RPBE at r2SCAN's lattice predicts that silicon incorporated on the hafnium sublattice adjacent to fluorine in an interstitial position in m-HfO₂ (charge state -1, C1 symmetry) has a d(Si–F) at the defect of 1.543 angstrom. r2SCAN+rVV10 predicts that a surface Si atom (bonded to F and 2 N, and to F of the adsorbate; 0.4 Å below the adsorbate-free surface's top heavy atom) beside reacted F2 (split into F (on N) and F (on Si)) on β-Si3N4(0001) with 6.0 F and 6.0 NH per nm² (at a coverage of 0.67/nm²) (remark: other products may be lower) has a Si–F bond length of 1.59 angstrom, a d_min(Si–N) of 1.70 angstrom, a longest Si–N bond length of 1.71 angstrom and a Si(surface)-F(adsorbate) bond distance of 1.59 angstrom.